crystal  space group  system  method  remark  result
monoclinic HfTiGeSi₃  C2, No. 5  -  DFT-r2SCAN  -  near-Fermi-level density of states (DOS, window half-width ≈ 0.2 eV) 0.316 states/eV per atom; intraband plasma frequency ωp (isotropic average) 5.490 eV; orientation-averaged ρλ product 12.60 10⁻¹⁶ Ω m²
tetragonal Pd₂AgZn  P4/mmm, No. 123  on the lattice of Au2AgZn  rMS-RPBEl  -  near-Fermi-level density of states (DOS, window half-width ≈ 0.2 eV) 0.268 states/eV per atom
cubic Cd₂Ge  Fm3̄m, No. 225  -  HISS  -  near-Fermi-level density of states (DOS, window half-width ≈ 0.2 eV) 0.159 states/eV per atom; average band velocity magnitude at EF 9.594 10⁵ m/s; polycrystalline shear modulus in the Voigt-Reuss-Hill approximation 21.23 GPa; Young's modulus (Voigt–Reuss–Hill average) 56.61 GPa; C11 80.94 GPa; C12 44.43 GPa
rhombohedral NiAuAl₂  R3m, No. 160  -  DFT-HSE06  -  near-Fermi-level density of states (DOS, window half-width ≈ 0.2 eV) 0.303 states/eV per atom; average band velocity magnitude at EF 7.461 10⁵ m/s
tetragonal TiPd₂  I4/mmm, No. 139  +3% uniaxial strain along [100]  WC+SOC  -  near-Fermi-level density of states (DOS, window half-width ≈ 0.2 eV) 0.598 states/eV per atom; average band velocity magnitude at EF 3.494 10⁵ m/s
Sc3N2  P-3m1  +1.5% biaxial strain in the (0001) plane, other dimensions held  rSCAN  -  near-Fermi-level density of states (DOS, window half-width ≈ 0.2 eV) 0.325 states/eV per atom
orthorhombic Zr₂CoIr₃In₂  C222, No. 21  -  rev-vdW-DF2  -  near-Fermi-level density of states (DOS, window half-width ≈ 0.2 eV) 0.328 states/eV per atom
orthorhombic La₂CP₃  Imm2, No. 44  on the lattice of La2B3C  optB88-vdW  -  near-Fermi-level density of states (DOS, window half-width ≈ 0.2 eV) 0.411 states/eV per atom
CrSi2-type niobium digermanide  -  -  DFT-PBEsol  doubtful: the average over energy may be far from the value at the Fermi level itself, and can even change the other way  near-Fermi-level density of states (DOS, window half-width ≈ 0.2 eV) 0.414 states/eV per atom
trigonal NbMo₂RuN₄  P3m1, No. 156  -  DFT-r2SCAN  -  near-Fermi-level density of states (DOS, window half-width ≈ 0.2 eV) 0.483 states/eV per atom
orthorhombic Mn₃Mo  Immm, No. 71  -2.4% biaxial strain in the (001) plane, other dimensions held  TM  -  near-Fermi-level density of states (DOS, window half-width ≈ 0.2 eV) 1.124 states/eV per atom; average band velocity magnitude at EF 2.773 10⁵ m/s; spin polarization P close to the Fermi level 44.66 %; maximum site-projected spin moment 1.634 μ_B
trigonal Ga₃AlN₃P  P3m1, No. 156  -  DFT-HSE06  -  near-Fermi-level density of states (DOS, window half-width ≈ 0.2 eV) 0.038 states/eV per atom; polycrystalline shear modulus in the Voigt-Reuss-Hill approximation 80.34 GPa; Young's modulus (Voigt–Reuss–Hill average) 204.7 GPa; C11 255.5 GPa; C12 99.50 GPa; C13 81.39 GPa
cubic NiF₃ (nickel trifluoride)  Pm3̄m, No. 221  -  MS1  -  near-Fermi-level density of states (DOS, window half-width ≈ 0.2 eV) 0.135 states/eV per atom; spin polarization P close to the Fermi level 100 %; maximum site-projected spin moment 1.084 μ_B
Hf3S2Se2Te2  P3m1  -  vdW-DF3-opt1  -  near-Fermi-level density of states (DOS, window half-width ≈ 0.2 eV) 0.236 states/eV per atom
tetragonal CrZnAl₂  I4̄m2, No. 119  on the lattice of WZnAl2  DFT-PBEsol  -  near-Fermi-level density of states (DOS, window half-width ≈ 0.2 eV) 0.320 states/eV per atom; average band velocity magnitude at EF 1.569 10⁵ m/s; maximum site-projected spin moment 0.000 μ_B
B2 rhodium aluminide  -  +2% biaxial strain in the (111) plane  DFT (LDA)  -  near-Fermi-level density of states (DOS, window half-width ≈ 0.2 eV) 0.308 states/eV per atom; average band velocity magnitude at EF 5.241 10⁵ m/s; strain energy 12.95 meV/atom; mean in-plane stress (negative in compression) 7.938 GPa
Y2AuCu  Amm2  -  LAK  -  near-Fermi-level density of states (DOS, window half-width ≈ 0.2 eV) 0.774 states/eV per atom; average band velocity magnitude at EF 3.458 10⁵ m/s
TiAlSi  P-62m  on the lattice of ScAlSi  r2SCAN+SOC  -  near-Fermi-level density of states (DOS, window half-width ≈ 0.2 eV) 0.788 states/eV per atom
orthorhombic Ru₂C  Pnnm, No. 58  on the lattice of Co2C  DFT-PBEsol  -  near-Fermi-level density of states (DOS, window half-width ≈ 0.2 eV) 0.796 states/eV per atom
hexagonal YAu₅  P6̄2m, No. 189  -  HISS  doubtful: the average over energy may be far from the value at the Fermi level itself, and can even change the other way  near-Fermi-level density of states (DOS, window half-width ≈ 0.2 eV) 0.345 states/eV per atom
cubic ZnSn₂  Fm3̄m, No. 225  -  DFT-r2SCAN  doubtful: the k-mesh, or the interpolation on it, may be too coarse  near-Fermi-level density of states (DOS, window half-width ≈ 0.2 eV) 0.153 states/eV per atom; average band velocity magnitude at EF 6.944 10⁵ m/s
tetragonal SrCoSi  P4/nmm, No. 129  -  DFT-PBEsol  -  near-Fermi-level density of states (DOS, window half-width ≈ 0.2 eV) 0.577 states/eV per atom; polycrystalline shear modulus in the Voigt-Reuss-Hill approximation 31.30 GPa; Young's modulus (Voigt–Reuss–Hill average) 74.90 GPa; C11 127.9 GPa; C12 29.55 GPa; C13 20.65 GPa
hexagonal Ba₂Zn₂SiPb  P6̄m2, No. 187  -  LAK  -  near-Fermi-level density of states (DOS, window half-width ≈ 0.2 eV) 0.260 states/eV per atom
ScZr3C  Pm-3m  -  DFT-r2SCAN  -  near-Fermi-level density of states (DOS, window half-width ≈ 0.2 eV) 0.971 states/eV per atom; polycrystalline shear modulus in the Voigt-Reuss-Hill approximation 62.68 GPa; Young's modulus (Voigt–Reuss–Hill average) 160.2 GPa; C11 207.3 GPa; C12 77.06 GPa; C44 61.09 GPa